With r²SCAN, we obtain for cobalt disilicide (space group Fm-3m) (fluorite structure, [111] tension at a constant hydrostatic pressure of 4 GPa, other stress components relaxed, stress and strain relative to the hydrostatic state) (remark: the structure may change to another form before the highest stress; past the first instability in r2SCAN) a length of the most stretched Si–Si bond at 25% tensile strain of 3.108 Å, a length of the most stretched Si–Si bond at 27.5% tensile strain of 3.149 Å, a length of the most stretched Si–Si bond at 30% tensile strain of 3.192 Å, a length of the most stretched Si–Si bond at 32.5% tensile strain of 3.237 Å, a length of the most stretched Si–Si bond at 35% tensile strain of 3.280 Å and a length of the most stretched Si–Si bond at 37.5% tensile strain of 3.310 Å.
With r²SCAN, we obtain for Si (space group Fd-3m) (in shear on (110) along [001], other stresses relaxed) a length of the most stretched Si–Si bond at 17.5% shear strain of 2.473 Å, a length of the most stretched Si–Si bond at 21% shear strain of 2.497 Å, a length of the most stretched Si–Si bond at 24.5% shear strain of 2.518 Å, a length of the most stretched Si–Si bond at 28% shear strain of 2.548 Å, a length of the most stretched Si–Si bond at 31.5% shear strain of 2.583 Å and a length of the most stretched Si–Si bond at 33.2% shear strain of 2.601 Å.